Calculated properties

Formula  Space group  Case  Functional  Calculated smallest direct gap [eV]
Hf₃ZrS₅Se₃  Pm, #6  -  PBE+D3(BJ)  0.488
AsSbSeTe2  -  sheet  GGA-PBEsol  0.909